At the DD-r2SCAN level, a vacancy–Ca defect pair (VAl–CaAl) in w-AlN (total magnetic moment 1 μB for q = +1 and 0 μB for q = 0) (remark: the same atoms are lower as another defect; such values missed their lab check) shows a vertical emission energy for radiative electron capture at charge state +1 of 3.82 eV, a vertical optical transition energy for electron ionization at q = 0 of 5.49 eV, a vertical emission energy for radiative hole capture at charge state 0 of 1.15 eV and a vertical optical ionization energy, hole to the valence band, initial charge state +1 of 2.83 eV.

At the HSE06-D3(BJ)//r2SCAN+rVV10 level, the reaction O-H* + SiMe2Cl2 → O-SiMe2Cl* + HCl (first ligand exchange) on α-cristobalite SiO2(101) with 4.9 single silanols per nm² (1.63 nm² cell) shows an energy of the slab's lowest unoccupied state relative to the vacuum level after reaction and removal of any gas-phase product of -1.14 eV.